| Formula | Space group | Case | Theory | Result |
|---|---|---|---|---|
| cubic Sr₂FeOsO₆ | Fm-3m, No. 225 | -1.5% isotropic strain within the (111) plane | PET-OMat-S (machine-learned potential) | strain-induced change in total energy 4.775 meV atom⁻¹; mean in-plane stress (negative in compression) -4.150 GPa |
| Sb2SeTe2 | - | sheet, +1.2% biaxial strain in its plane | PET-OMat-S (machine-learned potential) | strain-induced change in total energy 1.979 meV atom⁻¹; mean in-plane 2D stress (positive = tensile) 0.818 N/m |